crystal	symmetry	system	functional	remark	surface energy [J/m²]
YRhPO	P4/nmm	(100) surface, 5.9 Å film	DFT (LDA)	doubtful: it includes the strain energy of another functional's geometry	1.66
Au₃Mn	I4/mmm	(1 0 0) face, 4.0 Å thick	BEEF-vdW	doubtful: it includes the strain energy of another functional's geometry	0.89
CdK₂GeO₄	I4̄	(1 0 0) face, 8.8 Å thick	DFT (LDA)	doubtful: it includes the strain energy of another functional's geometry	0.66
Ni7In3	C2/m	(100) surface, 13.0 Å film	OFR2	doubtful: it includes the strain energy of another functional's geometry	1.51